DFT results

- Mg₂HgZnTeSe₃ (#25): r²SCAN volume per atom 27.8 Å³ per atom
- CaGe4O9 (C2), +1% biaxial strain in the (010) plane, other dimensions held: GGA-PBEsol (remark: without LO-TO splitting) highest-frequency Γ mode without LO–TO splitting 848 cm⁻¹
- HfIr₂Si₂ (#139): r²SCAN density of states N(E) averaged over approximately EF ± 0.2 eV 0.297 states/eV per atom
- lithium tetracyanoborate (LiBC₄N₄) (#215): HSE volume per atom 16.7 Å³ per atom
- Nb6Cu3Ag (Amm2): HSE volume per atom 16.2 Å³ per atom
- Sc2CS (R3m): SevenNet-0 (machine-learned potential) volume per atom 15.2 Å³ per atom
- Ga₃ScO₆ (#148): MACE-MPA-0 (machine-learned potential) arithmetic mean of the Voigt and Reuss shear moduli 52.17 GPa, VRH-averaged elastic modulus E 142.1 GPa, elastic stiffness c11 244.4 GPa, elastic stiffness c12 142.5 GPa, elastic stiffness c13 138.6 GPa, elastic stiffness c33 216.6 GPa
- CaBi₂O₆ (#162), -1% biaxial strain in the (0001) plane: HSE calculated bandgap 3.00 eV
- Ga₃Al₂As₄Sb (#8): GFN1-xTB (tight binding) frequency of the lowest Γ-point optical mode (negative values denote imaginary frequencies) 30.72 cm⁻¹
- LiLa₂C₃O₉F (#187): r²SCAN density ρ 4.239 g/cm³, mean NN distance 1.540 Å, unit-cell edge length a 5.063 Å, c lattice constant 8.536 Å, ⟨dNN⟩ (Li site, 6-fold coordination) 2.269 Å
- BAl2P3 (Immm): r²SCAN frequency of the lowest Γ-point optical mode (negative values denote imaginary frequencies) -507.2 cm⁻¹
- YSc3O6 (R-3): r²SCAN unit-cell edge length a 5.544 Å, c lattice constant 14.82 Å, density ρ 4.038 g/cm³, mean NN distance 2.080 Å
- Y₂PtGe (#38): GGA-PBEsol bulk modulus 99 GPa
- CsAcSe₂ (#194), +1.6% biaxial strain in the (11-20) plane, other dimensions held: GGA-PBEsol strain energy 4.177 meV atom⁻¹, ⟨σ∥⟩ (tension positive) 1.084 GPa
- hcp Ag (P63/mmc), +1% biaxial strain in the (11-20) plane: PET-OMat-S (machine-learned potential) frequency of the lowest Γ-point optical mode (negative values denote imaginary frequencies) 50.96 cm⁻¹
- Na₂ThBr₅Cl (#8): HSE06+D3(BJ) calculated bandgap 5.54 eV
- SnPbGeCSi₈ (#1): SevenNet-l3i5 (machine-learned potential) ΔHf 0.26 eV per atom
- RhAu₂Zn₄ (#139): GGA-PBEsol ΔHf -0.28 eV per atom
- Cd5STe3Se (P1): BEEF-vdW hole effective mass mh* harmonically averaged over directions 0.164 mₑ, mixing energy relative to Cd₅STe₄ and Cd₅SSe₄ in the I-4 structure 3.984 meV atom⁻¹
- HfTiN₂S (#107), -1% biaxial strain in the (001) plane: PET-OMAD-S (machine-learned potential) volume per atom 17.8 Å³ per atom
- CsK₄CuO₂Se (#123): r²SCAN (remark: without LO-TO splitting) highest-frequency Γ mode without LO–TO splitting 637 cm⁻¹
- Ga₂AsP (#115), 3 + 3 superlattice: PET-OMat-S (machine-learned potential) average κL at 300 K 24.30 W m-1 K-1, basal-plane (⊥ c) lattice thermal conductivity at T = 300 K 27.25 W m-1 K-1, lattice thermal conductivity in the c direction at 300 K 18.41 W m-1 K-1, κl,avg (300 K, no isotope scattering) 24.85 W m-1 K-1 [experimental value: GaP0.5As0.5 (alloy, F-43m): thermal conductivity = 0.14 W/(cm K) (polycrystal, 273 K, Te-, Se- or Si-doped, n = 2-4e18 cm-3)]
- InAl₄PAs₄ (#160): mBEEF conduction-band effective mass 0.36 mₑ
- L10 VIr, +5.4% shear strain between [110] and [001]: r²SCAN frequency of the lowest Γ-point optical mode (negative values denote imaginary frequencies) 154.5 cm⁻¹